{"compound": "am-InGaZnO4", "system": "O atom (bonded to 2 Ga and 1 Zn; 3.03 Å from the defect) at an O vacancy holding one H (charge -1; as H on metal; the missing O was bonded to 1 In, 1 Ga and 1 Zn; nearest metals In at 1.6 Å, Ga at 1.7 Å, Zn at 2.5 Å, Zn at 2.7 Å and Ga at 3.7 Å)", "method": "LAK on r2SCAN geometries", "remark": "such values missed their lab check; a learned potential made the glass; metals trap two of the electrons, and in HSE06 such forms are almost never as stable as charge +1", "NQCC C_Q for ¹⁷O [MHz]": 4.37}